Ba₄O(O₂)₃ (No. 99), element: Cu / the filling of voids (r2SCAN) / copper uptake in atoms per formula unit: 2